According to DFT-r2SCAN, MgPuF6 (space group Fm-3m, #225) has a magnetisation μ0M of 0.33 T.
At the DFT-r2SCAN level, CaZrCo4P4 (space group P4/mmm, #123) shows a magnetisation μ0M of 0.26 T and a DOS spin polarization at EF of 5 %.
According to DFT-r2SCAN, Ta2Ni3Ru3 (space group Pmmm, #47) has a magnetisation μ0M of 0.046 T and a DOS spin polarization at EF of 0.0 %.
At the r2SCAN+rVV10 level, ScUTe3 (space group Cmcm, #63) shows a magnetisation μ0M of 0.23 T and a DOS spin polarization at EF of 66 %.
According to DFT-r2SCAN, Cu2Hg2SF6 (space group Fd-3m) has a magnetisation μ0M of 0.15 T and a DOS spin polarization at EF of -100 %.
According to DFT-r2SCAN, MnFeB (space group Cmcm) has a magnetisation μ0M of 1.90 T and a DOS spin polarization at EF of -11 %.
At the DFT-r2SCAN level, Ca2Ni7 (space group R-3m, #166) shows a magnetisation μ0M of 0.28 T and a DOS spin polarization at EF of -56 %.
At the r2SCAN+U level, CeNiPuO6 (space group P-31c, #163) shows a magnetisation μ0M of 0.39 T.